{"formula": "ZnCl2/Ir(111)", "xc": "rev-vdW-DF2", "d_min(Zn–Ir), adsorbate Zn to surface Ir [angstrom]": 2.57, "d_min(Cl–Ir), adsorbate Cl to surface Ir [angstrom]": 2.51, "length of the Zn–Cl bond in the adsorbed state [angstrom]": 2.30}